{"formula": "LaFeSi", "sg": "P4/nmm", "case": "(1 0 0) surface, 8.1 Å thick film", "xc": "SevenNet-l3i5 (machine-learned potential)", "surface energy [J/m2]": 1.03}
{"formula": "γ-InSe", "sg": "R3m", "case": "As substituting for Se (site 1 of 2), 1 in 14", "xc": "MACE-MPA-0+D3(BJ) (machine-learned potential)", "substitution energy [eV]": 1.44}
{"formula": "ordered Ta0.5Nb0.5S2", "case": "ultrathin sheet", "xc": "BLYP", "work function [eV]": 5.77}
{"formula": "MgO", "sg": "Fm-3m", "case": "(001) surface, 12.6 Å film", "measured": "MgO (Fm-3m): ionisation energy = 6.7 eV (MIES)", "xc": "rSCAN", "ionization energy [eV]": 5.54}
{"formula": "ZnGeN2", "sg": "P3m1", "case": "(11-20) surface, 4.8 Å film", "xc": "SevenNet-l3i5 (machine-learned potential)", "surface energy [J/m2]": 1.18}
{"formula": "ordered Sr0.5Ba0.5H2", "sg": "P4/mmm", "case": "(1 0 1) surface, 7.1 Å thick film", "xc": "DFT (PBE)", "distance between the film's outermost nuclei [Å]": 5.138, "shortest distance between two atoms [Å]": 2.490}
{"formula": "AlIr", "sg": "R-3m", "measured": "AlIr (Pm-3m): density = 13.709 g/cm³ (X-ray)", "xc": "DFT (LDA)", "lattice constant a [Å]": 2.808, "lattice constant c [Å]": 12.11, "density [g/cm³]": 13.20, "mean distance to the nearest neighbour [Å]": 2.589, "shortest distance between two atoms [Å]": 2.589}
{"formula": "Ag3AuAs4O12", "sg": "C2", "xc": "r2SCAN+D3(BJ)-ATM", "remark": "doubtful: it includes the strain energy of another functional's geometry", "energy of formation [eV/atom]": -0.86}
{"formula": "Nb2WMo2", "sg": "Fmm2", "xc": "DFT (PBEsol)", "density of states within about 0.2 eV of the Fermi level [states/eV per atom]": 0.561}
{"formula": "SnBiSbTe4", "sg": "R3m", "case": "ultrathin sheet, 2 monolayers", "xc": "rev-vdW-DF2", "theoretical band gap [eV]": 0.00}
{"formula": "NiSn4", "sg": "Ccce", "xc": "PET-OMat-S (machine-learned potential)", "energy of formation [eV/atom]": -0.11}
{"formula": "BaTeS2", "sg": "P-421m", "xc": "SevenNet-0 (machine-learned potential)", "bulk modulus [GPa]": 26}
{"formula": "ordered NbW0.5Mo0.5S4", "sg": "Pmm2", "case": "S-site Se (next to 1 Nb and 2 W), substitution level 1/16", "xc": "PBE+D3(BJ)", "substitution energy [eV]": 0.51}
{"formula": "Mg5Ge", "sg": "R32", "case": "(10-10) surface, 9.4 Å thick film", "xc": "DFT (PBE)", "surface energy [J/m2]": 0.53}
{"formula": "Fe2PtNi", "sg": "Pmmm", "case": "(110) surface, 6.4 Å film", "xc": "DFT (PBEsol)", "net moment [μB/atom]": 1.69}
{"formula": "Hf2ZrC3", "sg": "Immm", "xc": "DFT (PBE)", "density of states within about 0.2 eV of the Fermi level [states/eV per atom]": 0.143}
{"formula": "ordered Mg0.2Zn0.8O", "sg": "Cm", "case": "O-site N (site 5 of 5), with 6.67% nitrogen", "measured": "Mg0.2Zn0.8O (alloy, wurtzite, P63mc): optical gap = 3.75 eV (film, 300 K, nominal composition, Mg fraction 0.1725 by EDX, Tauc plot of absorption)", "xc": "HSEsol", "remark": "doubtful", "theoretical widest gap near the Fermi level [eV]": 1.801, "theoretical gap between filled and empty levels [eV]": 0.000}
{"formula": "Au3Ag3Sn2", "sg": "Amm2", "case": "neutral Au vacancy (site 1 of 2), 32-atom cell, from the pure elements", "xc": "PBE+D3", "remark": "doubtful: it includes the strain energy of another functional's geometry", "defect formation energy [eV]": 0.55}
{"formula": "wurtzite InN", "sg": "P63mc", "case": "(11-20) surface, 3.5 Å film", "xc": "DFT (LDA)", "ionization energy [eV]": 5.73}
{"formula": "hexagonal Na3Bi", "sg": "P63/mmc", "case": "(0001) surface, 4.8 Å thick film", "xc": "DFT (r2SCAN)", "surface energy [J/m2]": 0.29}
{"formula": "BiSbSe3", "sg": "R3m", "case": "Sb-site Ge, substitution level 1/7", "xc": "PBE+D3(BJ)", "substitution energy [eV]": 0.45}
{"formula": "GaAl2Sb3", "sg": "P3m1", "case": "(11-20) surface, 6.5 Å thick film", "xc": "hybrid DFT (HSE06)", "ionization energy [eV]": 5.25}
{"formula": "TiPtSi2", "sg": "Pmn21", "xc": "PET-MAD-S 1.6 (machine-learned potential)", "lowest optical phonon at the zone centre (negative if imaginary) [cm⁻¹]": 95.79}
{"formula": "SnPtTe4", "sg": "P2/m", "case": "neutral Pt interstitial, 24-atom cell, from the pure elements", "xc": "MACE-MPA-0 (machine-learned potential)", "defect formation energy [eV]": 0.06}
{"formula": "W3S5Te", "sg": "Cm", "case": "sheet, 1 layer", "xc": "DFT (PBEsol)", "theoretical band gap [eV]": 1.62}
{"formula": "CoNiAl2", "sg": "Cmcm", "case": "(001) surface, 6.1 Å film", "xc": "DFT (PBE)", "work function [eV]": 4.80}
{"formula": "NiIrSi2", "sg": "Pmn21", "case": "(1 0 0) surface, 6.9 Å thick film", "xc": "vdW-DF-cx", "remark": "doubtful: it includes the strain energy of another functional's geometry", "surface energy [J/m2]": 2.44}
{"formula": "PtCdSb3", "sg": "I4mm", "case": "ultrathin sheet, 2 monolayers", "xc": "PBE+D3(BJ)", "cleavage energy [J/m2]": 0.90}
{"formula": "MgCd4ZnSe6", "sg": "Pm", "xc": "DFT (LDA)", "lattice constant a [Å]": 7.253, "lattice constant b [Å]": 4.184, "lattice constant c [Å]": 10.28, "density [g/cm³]": 5.396, "mean distance to the nearest neighbour [Å]": 2.528, "β of the conventional cell [°]": 90.10}
{"formula": "Ba2SrCl6", "sg": "P-62m", "xc": "DFT (PBEsol)", "bulk modulus [GPa]": 40}
{"formula": "TiMo", "sg": "Cmmm", "xc": "PBE+D2", "density of states at the Fermi level [states/eV per atom]": 1.208, "mean Fermi velocity [10⁵ m/s]": 4.360}
{"formula": "Ta3CN2", "sg": "Amm2", "case": "(0 1 0) surface, 9.2 Å thick film", "xc": "DFT (PBEsol)", "mean distance to the nearest neighbour [Å]": 2.045, "distance between the film's outermost nuclei [Å]": 8.179, "shortest distance between two atoms [Å]": 1.978}